Calculated properties

compound  case  functional  remark  standard Gibbs energy change at 25 °C [kJ/mol]
aqueous conversion of [Au(C3H2O4)(OH)(H2O)] (square planar, singlet, ligand bound by 2 carboxyl O) to [Au(C3H3O4)(OH)2(H2O)] (square planar, singlet, ligand bound by 1 carboxyl O, protonated at carboxyl O)  balanced by liquid water; ligand, in any protonation state: malonate  ωB97M-V/SMD//B3LYP-D4 with 12 explicit outer waters and a learned potential's vibrations  not checked against measurements; unsure by about 10 kJ/mol  4.0